Relaxed structures from a DFT study of Zn on Al's site at the Al core of the 30° Shockley partial in AlSb (F-43m)

They can include metastable forms and reference structures, such as a clean host or a free molecule. Learned potentials proposed many of the starting structures, and made any amorphous part.

The defect in the perfect supercell (Al287Sb288Zn, charge +1), relaxed in r2SCAN:
576
Lattice="22.7057 -21.4071 0 22.7057 21.4071 0 0 0 17.4789" pbc="T T T"
Sb 22.706 -18.733 0
Al 25.228 -17.842 0.001
Sb 17.66 -15.164 0
Sb 25.227 -15.166 0.001
Al 20.183 -14.274 0.001
Al 27.749 -14.274 0.001
Sb 12.615 -11.598 -0.001
Sb 20.182 -11.596 0
Sb 27.748 -11.599 0.002
Al 15.137 -10.707 0
Al 22.706 -10.705 0.001
Al 30.271 -10.706 -0.001
Sb 15.137 -8.028 0
Sb 22.705 -8.028 0.001
Sb 30.271 -8.03 0.004
Al 10.091 -7.139 0
Al 17.66 -7.137 0.001
Al 25.229 -7.139 0.001
Sb 10.092 -4.46 -0.001
Sb 17.661 -4.458 0
Sb 25.23 -4.462 0
Al 5.045 -3.57 0
Al 12.614 -3.569 0
Al 20.184 -3.568 0.001
Al 27.755 -3.575 -0.001
Sb 5.046 -0.893 -0.001
Sb 12.614 -0.89 0
Sb 20.184 -0.89 0
Sb 27.753 -0.897 0
Sb 35.322 -0.898 0
Al 0 -0.003 -0.001
Al 7.568 -0.001 0
Al 15.136 0.002 0
Al 22.707 -0.001 0
Al 30.278 -0.009 -0.001
Sb 7.569 2.676 0
Sb 15.137 2.682 0
Sb 22.706 2.676 0
Sb 30.275 2.67 -0.001
Sb 37.845 2.673 -0.001
Al 10.09 3.57 0.001
Al 17.659 3.573 0
Al 25.229 3.566 0
Al 32.797 3.56 0
Al 40.367 3.564 0
Sb 10.092 6.247 0
Sb 25.228 6.243 -0.001
Sb 32.797 6.24 -0.001
Sb 17.658 6.251 -0.001
Al 12.612 7.148 0.001
Al 20.181 7.141 0
Al 27.751 7.133 0
Al 35.32 7.13 0
Sb 27.751 9.809 -0.001
Al 15.137 10.739 0.008
Al 22.702 10.705 0
Al 30.273 10.7 0
Sb 30.275 13.377 -0.001
Al 17.632 14.255 0.007
Al 25.227 14.27 -0.001
Sb 25.229 16.946 -0.002
Al 21.445 -17.842 2.185
Sb 21.444 -15.165 2.185
Sb 29.012 -15.164 2.185
Al 16.399 -14.275 2.185
Al 23.966 -14.274 2.186
Sb 16.398 -11.596 2.185
Sb 23.965 -11.597 2.186
Sb 31.537 -11.594 2.184
Al 18.921 -10.705 2.186
Al 26.488 -10.707 2.187
Sb 11.353 -8.029 2.184
Sb 18.921 -8.027 2.185
Sb 26.486 -8.03 2.187
Sb 34.065 -8.023 2.175
Al 36.603 -7.158 2.165
Al 13.875 -7.138 2.185
Al 21.444 -7.137 2.186
Al 29.01 -7.142 2.186
Sb 6.308 -4.462 2.184
Sb 13.876 -4.459 2.184
Sb 21.445 -4.46 2.185
Sb 29.016 -4.465 2.184
Sb 36.582 -4.471 2.176
Al 8.829 -3.57 2.185
Al 16.398 -3.568 2.185
Al 23.969 -3.57 2.185
Al 31.543 -3.581 2.177
Al 39.102 -3.58 2.177
Sb 1.263 -0.893 2.184
Sb 8.83 -0.893 2.185
Sb 16.399 -0.889 2.184
Sb 23.968 -0.893 2.185
Sb 31.539 -0.901 2.183
Sb 39.106 -0.898 2.182
Al 3.784 -0.002 2.185
Al 11.352 0 2.185
Al 18.922 0.001 2.185
Al 26.492 -0.004 2.185
Al 34.061 -0.009 2.183
Al 41.627 -0.005 2.183
Sb 3.784 2.674 2.185
Sb 11.352 2.678 2.185
Sb 18.921 2.679 2.184
Sb 26.491 2.673 2.184
Sb 34.06 2.672 2.184
Sb 41.628 2.673 2.184
Al 6.306 3.567 2.186
Al 13.874 3.571 2.185
Al 21.445 3.569 2.185
Al 29.013 3.562 2.185
Al 36.583 3.561 2.185
Sb 13.874 6.25 2.184
Sb 21.444 6.246 2.184
Sb 29.013 6.239 2.184
Sb 36.582 6.241 2.184
Al 8.828 7.137 2.185
Al 16.398 7.139 2.187
Al 23.966 7.136 2.185
Al 31.535 7.13 2.185
Sb 16.397 9.814 2.183
Sb 23.966 9.812 2.183
Sb 31.536 9.808 2.184
Al 11.355 10.708 2.18
Al 18.918 10.707 2.186
Al 26.489 10.702 2.185
Al 34.058 10.699 2.185
Sb 18.927 13.383 2.183
Sb 26.49 13.378 2.183
Al 21.446 14.27 2.186
Al 29.012 14.268 2.184
Sb 21.445 16.947 2.182
Al 23.966 17.837 2.184
Sb 22.706 -18.733 4.369
Al 25.228 -17.841 4.37
Sb 17.66 -15.165 4.37
Sb 25.228 -15.165 4.37
Al 20.183 -14.273 4.37
Al 27.751 -14.273 4.371
Sb 12.614 -11.598 4.369
Sb 20.182 -11.596 4.37
Sb 27.751 -11.597 4.37
Al 15.136 -10.706 4.37
Al 22.705 -10.705 4.371
Al 30.275 -10.706 4.37
Sb 15.137 -8.028 4.369
Sb 22.704 -8.028 4.371
Sb 30.277 -8.029 4.369
Al 10.091 -7.139 4.369
Al 17.659 -7.136 4.37
Al 25.227 -7.139 4.372
Al 32.803 -7.145 4.363
Sb 10.092 -4.461 4.369
Sb 17.66 -4.458 4.37
Sb 25.23 -4.462 4.37
Sb 32.801 -4.465 4.367
Sb 40.366 -4.462 4.366
Al 5.045 -3.57 4.369
Al 12.613 -3.569 4.37
Al 20.184 -3.568 4.37
Al 27.754 -3.574 4.369
Al 35.326 -3.58 4.362
Sb 5.046 -0.894 4.369
Sb 12.614 -0.891 4.37
Sb 20.183 -0.89 4.369
Sb 27.753 -0.896 4.369
Sb 35.323 -0.899 4.367
Sb 42.89 -0.894 4.368
Al 0 -0.002 4.369
Al 7.568 -0.002 4.37
Al 15.136 0.001 4.37
Al 22.707 -0.001 4.37
Al 30.277 -0.009 4.369
Al 37.845 -0.008 4.367
Sb 7.568 2.675 4.37
Sb 15.136 2.679 4.37
Sb 22.706 2.676 4.369
Sb 30.275 2.67 4.369
Sb 37.844 2.672 4.369
Al 10.09 3.568 4.37
Al 17.66 3.568 4.371
Al 25.229 3.566 4.37
Al 32.797 3.56 4.37
Al 40.367 3.564 4.369
Sb 10.091 6.245 4.37
Sb 17.66 6.245 4.37
Sb 25.228 6.242 4.369
Sb 32.798 6.239 4.369
Al 12.613 7.139 4.37
Al 20.182 7.137 4.37
Al 27.751 7.132 4.37
Al 35.32 7.13 4.37
Sb 12.615 9.815 4.368
Sb 20.183 9.813 4.369
Sb 27.752 9.809 4.369
Al 15.139 10.704 4.37
Al 22.706 10.703 4.37
Al 30.273 10.699 4.37
Sb 15.137 13.381 4.372
Sb 22.71 13.379 4.369
Sb 30.275 13.377 4.368
Al 17.66 14.266 4.367
Al 25.231 14.27 4.37
Sb 25.229 16.946 4.368
Al 20.182 17.835 4.368
Al 21.445 -17.841 6.554
Sb 21.444 -15.164 6.554
Sb 29.013 -15.164 6.555
Al 16.399 -14.274 6.554
Al 23.967 -14.273 6.555
Sb 16.398 -11.596 6.554
Sb 23.967 -11.596 6.555
Sb 31.537 -11.595 6.555
Al 18.921 -10.704 6.555
Al 26.49 -10.706 6.556
Sb 11.353 -8.029 6.554
Sb 18.92 -8.027 6.555
Sb 26.491 -8.029 6.555
Sb 34.059 -8.027 6.554
Al 13.875 -7.137 6.555
Al 21.443 -7.136 6.556
Al 29.016 -7.141 6.556
Al 36.585 -7.141 6.554
Sb 6.308 -4.462 6.553
Sb 13.876 -4.459 6.554
Sb 21.445 -4.459 6.555
Sb 29.016 -4.464 6.554
Sb 36.582 -4.462 6.553
Al 8.829 -3.57 6.554
Al 16.398 -3.567 6.555
Al 23.969 -3.57 6.555
Al 31.54 -3.578 6.554
Al 39.106 -3.575 6.553
Sb 1.262 -0.893 6.553
Sb 8.83 -0.893 6.554
Sb 16.398 -0.889 6.555
Sb 23.968 -0.893 6.554
Sb 31.538 -0.898 6.554
Sb 39.106 -0.896 6.553
Al 3.784 -0.002 6.554
Al 11.352 0 6.555
Al 18.922 0 6.555
Al 26.492 -0.004 6.555
Al 34.061 -0.01 6.553
Al 41.628 -0.004 6.554
Sb 3.785 2.675 6.554
Sb 11.352 2.677 6.555
Sb 18.922 2.677 6.555
Sb 26.491 2.673 6.554
Sb 34.06 2.67 6.553
Sb 41.628 2.674 6.554
Al 6.306 3.567 6.555
Al 13.874 3.57 6.555
Al 21.445 3.568 6.555
Al 29.014 3.562 6.554
Al 36.582 3.562 6.554
Sb 13.875 6.247 6.555
Sb 21.445 6.244 6.554
Sb 29.013 6.239 6.554
Sb 36.582 6.241 6.554
Al 8.829 7.136 6.556
Al 16.398 7.137 6.556
Al 23.967 7.135 6.555
Al 31.535 7.13 6.554
Sb 16.399 9.813 6.556
Sb 23.968 9.811 6.554
Sb 31.536 9.808 6.554
Al 11.355 10.703 6.556
Al 18.921 10.704 6.555
Al 26.49 10.701 6.554
Al 34.058 10.7 6.554
Sb 18.924 13.381 6.553
Sb 26.494 13.377 6.553
Al 21.446 14.27 6.554
Al 29.014 14.269 6.554
Sb 21.445 16.947 6.553
Al 23.967 17.837 6.554
Sb 22.706 -18.732 8.739
Al 25.229 -17.841 8.74
Sb 17.66 -15.164 8.739
Sb 25.229 -15.164 8.74
Al 20.183 -14.273 8.739
Al 27.751 -14.273 8.741
Sb 12.614 -11.597 8.739
Sb 20.182 -11.596 8.739
Sb 27.752 -11.596 8.74
Al 15.137 -10.706 8.74
Al 22.706 -10.705 8.74
Al 30.275 -10.705 8.742
Sb 15.137 -8.027 8.739
Sb 22.704 -8.028 8.739
Sb 30.277 -8.029 8.741
Al 10.091 -7.139 8.74
Al 17.659 -7.136 8.74
Al 25.228 -7.138 8.74
Al 32.803 -7.144 8.747
Sb 10.092 -4.461 8.739
Sb 17.66 -4.458 8.739
Sb 25.23 -4.462 8.739
Sb 32.801 -4.464 8.74
Sb 40.366 -4.461 8.74
Al 5.046 -3.57 8.739
Al 12.614 -3.569 8.74
Al 20.184 -3.568 8.74
Al 27.755 -3.573 8.741
Al 35.326 -3.579 8.745
Sb 5.047 -0.893 8.739
Sb 12.614 -0.891 8.739
Sb 20.184 -0.89 8.74
Sb 27.753 -0.896 8.739
Sb 35.322 -0.898 8.739
Sb 42.89 -0.893 8.738
Al 0 -0.002 8.739
Al 7.568 -0.001 8.739
Al 15.136 0.002 8.74
Al 22.707 -0.001 8.74
Al 30.277 -0.009 8.74
Al 37.844 -0.007 8.74
Sb 7.569 2.676 8.739
Sb 15.136 2.68 8.74
Sb 22.706 2.676 8.74
Sb 30.276 2.67 8.739
Sb 37.845 2.672 8.738
Al 10.09 3.569 8.74
Al 17.66 3.569 8.741
Al 25.23 3.566 8.74
Al 32.797 3.561 8.738
Al 40.367 3.564 8.739
Sb 10.091 6.246 8.741
Sb 17.66 6.246 8.74
Sb 25.229 6.242 8.739
Sb 32.798 6.24 8.739
Al 12.613 7.14 8.741
Al 20.183 7.137 8.74
Al 27.752 7.132 8.74
Al 35.32 7.131 8.739
Sb 12.614 9.816 8.742
Sb 20.184 9.813 8.74
Sb 27.752 9.809 8.739
Al 15.139 10.706 8.742
Al 22.706 10.704 8.739
Al 30.274 10.7 8.739
Sb 15.138 13.382 8.736
Sb 22.711 13.38 8.737
Sb 30.275 13.377 8.739
Al 17.66 14.267 8.74
Al 25.231 14.27 8.738
Sb 25.23 16.946 8.738
Al 20.182 17.836 8.739
Al 21.445 -17.841 10.924
Sb 21.444 -15.164 10.924
Sb 29.013 -15.164 10.925
Al 16.399 -14.274 10.924
Al 23.967 -14.273 10.925
Sb 16.399 -11.595 10.924
Sb 23.966 -11.597 10.924
Sb 31.537 -11.593 10.927
Al 18.922 -10.704 10.925
Al 26.489 -10.706 10.925
Sb 11.353 -8.029 10.924
Sb 18.921 -8.027 10.924
Sb 26.487 -8.03 10.923
Sb 34.065 -8.021 10.933
Al 36.603 -7.155 10.943
Al 13.875 -7.137 10.925
Al 21.445 -7.137 10.925
Al 29.011 -7.142 10.926
Sb 6.308 -4.461 10.923
Sb 13.876 -4.459 10.924
Sb 21.445 -4.459 10.924
Sb 29.016 -4.464 10.925
Sb 36.581 -4.468 10.929
Al 8.829 -3.57 10.924
Al 16.399 -3.567 10.925
Al 23.97 -3.57 10.925
Al 31.543 -3.58 10.932
Al 39.102 -3.578 10.93
Sb 1.263 -0.893 10.923
Sb 8.83 -0.892 10.924
Sb 16.399 -0.888 10.925
Sb 23.969 -0.893 10.924
Sb 31.539 -0.899 10.924
Sb 39.106 -0.896 10.924
Al 3.785 -0.001 10.924
Al 11.352 0 10.924
Al 18.922 0.002 10.926
Al 26.493 -0.004 10.925
Al 34.06 -0.007 10.924
Al 41.627 -0.004 10.924
Sb 3.785 2.675 10.924
Sb 11.352 2.679 10.925
Sb 18.922 2.68 10.925
Sb 26.491 2.673 10.924
Sb 34.06 2.674 10.923
Sb 41.629 2.674 10.923
Al 6.307 3.567 10.925
Al 13.874 3.572 10.926
Al 21.445 3.569 10.925
Al 29.014 3.562 10.925
Al 36.583 3.563 10.923
Sb 21.444 6.246 10.925
Sb 29.013 6.24 10.924
Sb 36.582 6.242 10.923
Sb 13.874 6.251 10.927
Al 8.829 7.138 10.926
Al 16.397 7.141 10.925
Al 23.967 7.136 10.925
Al 31.535 7.13 10.924
Sb 16.397 9.816 10.928
Sb 23.967 9.812 10.924
Sb 31.536 9.808 10.924
Al 11.355 10.709 10.931
Al 18.918 10.708 10.924
Al 26.489 10.702 10.924
Al 34.058 10.7 10.924
Sb 18.928 13.384 10.923
Sb 26.491 13.378 10.924
Al 21.446 14.271 10.921
Al 29.013 14.269 10.924
Sb 21.446 16.948 10.923
Al 23.967 17.838 10.923
Sb 22.706 -18.733 13.108
Al 25.229 -17.841 13.109
Sb 17.661 -15.163 13.108
Sb 25.227 -15.165 13.109
Al 20.184 -14.273 13.109
Al 27.75 -14.274 13.11
Sb 12.615 -11.597 13.109
Sb 20.183 -11.595 13.109
Sb 27.749 -11.598 13.109
Al 15.137 -10.706 13.109
Al 22.706 -10.705 13.11
Al 30.272 -10.705 13.113
Sb 15.137 -8.027 13.109
Sb 22.705 -8.028 13.109
Sb 30.272 -8.029 13.106
Al 32.804 -7.159 13.138
Al 10.091 -7.138 13.109
Al 17.66 -7.136 13.11
Al 25.229 -7.139 13.11
Sb 10.092 -4.46 13.109
Sb 17.661 -4.458 13.109
Sb 25.231 -4.462 13.109
Sb 32.808 -4.472 13.11
Sb 40.364 -4.465 13.113
Al 5.045 -3.57 13.109
Al 12.614 -3.568 13.109
Al 20.184 -3.568 13.11
Al 27.756 -3.575 13.111
Al 35.336 -3.581 13.132
Sb 5.046 -0.893 13.108
Sb 12.615 -0.889 13.109
Sb 20.184 -0.89 13.109
Sb 27.754 -0.897 13.109
Sb 35.322 -0.895 13.106
Sb 42.891 -0.894 13.108
Al 0 -0.003 13.108
Al 7.568 -0.001 13.109
Al 15.137 0.003 13.11
Al 22.708 0 13.11
Al 30.278 -0.009 13.11
Al 37.844 -0.007 13.11
Sb 7.569 2.676 13.109
Sb 15.137 2.682 13.11
Sb 22.706 2.676 13.109
Sb 30.275 2.67 13.109
Sb 37.845 2.675 13.107
Al 10.09 3.57 13.11
Al 17.659 3.573 13.111
Al 25.23 3.566 13.11
Al 32.797 3.561 13.109
Al 40.367 3.565 13.108
Sb 10.092 6.248 13.111
Sb 25.229 6.243 13.109
Sb 32.798 6.24 13.109
Sb 17.658 6.252 13.111
Al 12.612 7.149 13.111
Al 20.182 7.141 13.11
Al 27.751 7.133 13.109
Al 35.32 7.13 13.109
Sb 12.616 9.827 13.118
Sb 20.18 9.817 13.11
Sb 27.751 9.81 13.109
Al 15.136 10.74 13.107
Al 22.703 10.705 13.109
Al 30.273 10.7 13.109
Sb 15.12 13.404 13.139
Sb 22.705 13.381 13.109
Sb 30.275 13.378 13.108
Al 17.633 14.256 13.1
Al 25.227 14.27 13.109
Sb 25.229 16.947 13.108
Al 20.176 17.834 13.108
Al 21.447 -17.841 15.294
Sb 21.444 -15.163 15.294
Sb 29.009 -15.167 15.295
Al 16.399 -14.275 15.294
Al 23.967 -14.273 15.295
Sb 16.399 -11.596 15.294
Sb 23.966 -11.597 15.294
Sb 31.533 -11.6 15.295
Al 18.922 -10.705 15.294
Al 26.489 -10.706 15.295
Al 34.044 -10.673 15.296
Sb 11.353 -8.029 15.293
Sb 18.921 -8.027 15.294
Sb 26.489 -8.03 15.295
Sb 34.097 -8.012 15.294
Al 13.875 -7.138 15.294
Al 21.445 -7.137 15.295
Al 29.014 -7.144 15.295
Zn 36.578 -7.138 15.295
Sb 6.308 -4.461 15.293
Sb 13.876 -4.458 15.294
Sb 21.445 -4.46 15.294
Sb 29.018 -4.465 15.294
Sb 36.588 -4.49 15.291
Al 8.829 -3.57 15.294
Al 16.399 -3.567 15.294
Al 23.97 -3.571 15.295
Al 31.546 -3.583 15.294
Al 39.079 -3.575 15.292
Sb 1.262 -0.894 15.293
Sb 8.831 -0.892 15.294
Sb 16.399 -0.888 15.294
Sb 23.969 -0.893 15.294
Sb 31.539 -0.901 15.293
Sb 39.111 -0.89 15.292
Al 3.783 -0.003 15.294
Al 11.352 0.001 15.294
Al 18.922 0.002 15.294
Al 26.492 -0.004 15.294
Al 34.062 -0.011 15.293
Al 41.63 -0.001 15.293
Sb 3.783 2.673 15.294
Sb 11.353 2.68 15.294
Sb 18.922 2.68 15.294
Sb 26.491 2.673 15.294
Sb 34.06 2.671 15.293
Sb 41.63 2.678 15.293
Al 6.305 3.564 15.295
Al 13.874 3.574 15.295
Al 21.445 3.57 15.294
Al 29.014 3.562 15.294
Al 36.582 3.561 15.293
Sb 21.444 6.247 15.294
Sb 29.013 6.24 15.294
Sb 36.582 6.241 15.293
Sb 13.875 6.254 15.295
Al 8.824 7.134 15.295
Al 23.966 7.136 15.294
Al 31.535 7.131 15.294
Al 16.395 7.152 15.295
Sb 16.389 9.829 15.295
Sb 23.966 9.813 15.293
Sb 31.536 9.809 15.293
Al 18.913 10.713 15.294
Al 26.488 10.702 15.294
Al 34.058 10.7 15.294
Sb 18.911 13.389 15.293
Sb 26.491 13.379 15.293
Al 21.433 14.269 15.293
Al 29.012 14.269 15.294
Sb 21.443 16.947 15.292
Al 23.965 17.836 15.293
Sb 15.12 13.401 17.445
Al 32.803 -7.161 17.451
Sb 32.808 -4.473 17.476
Sb 40.363 -4.466 17.47
Al 35.336 -3.585 17.454
Sb 42.89 -0.895 17.477
Al 37.844 -0.008 17.476
Sb 12.617 9.826 17.472
Sb 20.18 9.817 17.477
Sb 22.705 13.381 17.476
Al 20.175 17.833 17.477
